We ran DFT (PBEsol) on KLiTlTaSe4 (space group I222) and found that its cell volume per atom is 26.8 Å^3/atom.